DFT results

## zinc-blende AlAs [F-43m, cubic], (110)-oriented surface, t_film = 4.1 Å
DFT-LDA results
remark: doubtful: it includes the strain energy of another functional's geometry
surface formation energy: 0.7 J/m^2

## orthorhombic nickel silicide NiSi [Pmmn, orthorhombic], (010)-oriented surface, t_film = 8.2 Å
DFT (PBEsol) results
near-Fermi-level density of states (DOS, window half-width ≈ 0.2 eV): 0.298 states/eV per atom